Calculated properties

Q: What does r²SCAN give for KBPO$_4$F (Cc)?
A: The C11 is 86.6 GPa, the C12 is 33.0 GPa, the C13 is 17.3 GPa, the C22 is 129 GPa, the C23 is 16.2 GPa and the C33 is 51.6 GPa.

Task: estimate the r2SCAN+rVV10 and r2SCAN result for zinc-blende MgSe (F-43m).
Answer: C11 63.6 GPa, C12 44.6 GPa and C44 25.7 GPa